Simulation summary

r²SCAN predicts that the thorium magnesium iridium hydride ThMgIr$_{2}$H$_{6}$ (R$\bar{3}$m) has a Mg quadrupolar coupling constant C$_{Q}$ (absolute value) of 11.4 MHz, a highest-frequency Mg NQR line of 3.42 MHz, an EFG V$_{zz}$ (H) of 1.05 ×10²¹ V/m², a η of the EFG at H of 0.15, a H quadrupolar coupling constant C$_{Q}$ (absolute value) of 0.073 MHz and a highest-frequency H NQR line of 0.057 MHz.